Simulation summary

formula	space group	case	experiment	method	remark	result
SiC	P3m1	-	-	SevenNet-0 (machine-learned potential)	-	lowest optical phonon at the zone centre (negative if imaginary) 162.6 cm⁻¹
KBiO2	R-3m	-	-	DFT-PBE	-	lowest optical phonon at the zone centre (negative if imaginary) -67.68 cm⁻¹
CuHfN2	P3m1	-	-	DFT-PBE	-	lowest optical phonon at the zone centre (negative if imaginary) 83.01 cm⁻¹
Ni2AgSn	Fm-3m	-	-	DFT-PBEsol	-	lowest optical phonon at the zone centre (negative if imaginary) 149.8 cm⁻¹
CuAu-type In0.5Ga0.5As	-	under uniaxial strain of -1.5% in the [110] direction	-	PBE+D3(BJ)	-	lowest optical phonon at the zone centre (negative if imaginary) 55.57 cm⁻¹
C15 CaPd2	-	pressure: 3 GPa	-	DFT-r2SCAN	-	lowest optical phonon at the zone centre (negative if imaginary) 66.10 cm⁻¹
ZrNbN2	P-6m2	ε_biax = +1% in the (0001) plane	-	MACE-MPA-0 (machine-learned potential)	-	lowest optical phonon at the zone centre (negative if imaginary) 163.9 cm⁻¹
ordered W0.5Mo0.5	Cmmm	(100) in-plane biaxial strain of +2.4%, no out-of-plane cell relaxation	-	CHGNet 0.3.0 (machine-learned potential)	-	lowest optical phonon at the zone centre (negative if imaginary) 31.49 cm⁻¹
hcp Li	P63/mmc	-1% uniaxial strain along [11-20]	-	PET-MAD-S 1.6 (machine-learned potential)	-	lowest optical phonon at the zone centre (negative if imaginary) 132.1 cm⁻¹
CoFeN2	P-4m2	-	-	PET-OMat-S (machine-learned potential)	-	lowest optical phonon at the zone centre (negative if imaginary) 118.9 cm⁻¹
MoNi	P4/mmm	-	-	DFT-PBE	-	lowest optical phonon at the zone centre (negative if imaginary) 73.89 cm⁻¹
HfPtSe4	P2/m	-	-	MACE-MPA-0+D3(BJ) (machine-learned potential)	-	lowest optical phonon at the zone centre (negative if imaginary) -57.36 cm⁻¹
Li2NbSe2	P-4m2	-	-	SevenNet-0 (machine-learned potential)	-	lowest optical phonon at the zone centre (negative if imaginary) 62.63 cm⁻¹
Na4AsBr	I4/mmm	-	-	DFT-PBE	doubtful	lowest optical phonon at the zone centre (negative if imaginary) -45.78 cm⁻¹
YbSi	Cmcm	+1.6% [100] uniaxial strain, lateral dimensions fixed	-	DFT-r2SCAN	-	lowest optical phonon at the zone centre (negative if imaginary) 82.71 cm⁻¹
NaSbF4	R-3m	-	-	PET-MAD-S 1.6 (machine-learned potential)	-	lowest optical phonon at the zone centre (negative if imaginary) -135.1 cm⁻¹
W2SSeTe2	P3m1	-	-	rev-vdW-DF2	-	lowest optical phonon at the zone centre (negative if imaginary) 23.20 cm⁻¹
rhombohedral Sb	-	ε_biax = -1% in the (0001) plane	-	DFT-PBEsol	-	lowest optical phonon at the zone centre (negative if imaginary) 99.73 cm⁻¹
CaF2	Pmc21	-	CaF2 (fluorite, Fm-3m): electronic permittivity = 2.06 (above 10^12 Hz)	DFT-PBE	-	lowest optical phonon at the zone centre (negative if imaginary) 92.40 cm⁻¹; mean electronic relative permittivity 2.240
Fe2CoPd	P4/mmm	ε_biax = -1.5% in the (001) plane	-	EAM (force field)	-	lowest optical phonon at the zone centre (negative if imaginary) 122.3 cm⁻¹
CoNi3Sn4	R3	-	-	DFT-PBE	-	lowest optical phonon at the zone centre (negative if imaginary) 64.71 cm⁻¹
In6PAs2Sb3	Pm	-	-	PET-MAD-S 1.6 (machine-learned potential)	-	lowest optical phonon at the zone centre (negative if imaginary) 34.14 cm⁻¹
Cs4SnGeCl12	R-3m	-	-	PET-OMat-S (machine-learned potential)	-	lowest optical phonon at the zone centre (negative if imaginary) 23.34 cm⁻¹
alpha-GeTe	-	ε_biax = +1.6% in the (11-20) plane	-	DFT-PBEsol	-	lowest optical phonon at the zone centre (negative if imaginary) 78.58 cm⁻¹
Pb4HgSnSe6	P-3m1	-	-	SevenNet-l3i5 (machine-learned potential)	-	lowest optical phonon at the zone centre (negative if imaginary) 20.31 cm⁻¹
BaSnZr2O6	Amm2	-	-	DFT-PBEsol	-	lowest optical phonon at the zone centre (negative if imaginary) -89.83 cm⁻¹
In2SeS	P-3m1	-	-	DFT (LDA)	-	lowest optical phonon at the zone centre (negative if imaginary) 19.62 cm⁻¹
BaCaC2O6	R-3m	-	-	PBEsol+D3(BJ)	-	lowest optical phonon at the zone centre (negative if imaginary) -80.48 cm⁻¹
HgSnCO	R3m	+1.8% shear strain between [1-100] and [0001]	-	MACE-MPA-0 (machine-learned potential)	-	lowest optical phonon at the zone centre (negative if imaginary) 37.53 cm⁻¹
Pb3Ge2Sn	P3m1	-	-	PET-OMAD-S (machine-learned potential)	-	lowest optical phonon at the zone centre (negative if imaginary) 16.34 cm⁻¹
Ni5Au2	C2/m	-	-	MACE-MPA-0 (machine-learned potential)	-	lowest optical phonon at the zone centre (negative if imaginary) 79.64 cm⁻¹
Ba2Ti2O5S	Pmm2	-	-	MACE-MPA-0 (machine-learned potential)	-	lowest optical phonon at the zone centre (negative if imaginary) -316.6 cm⁻¹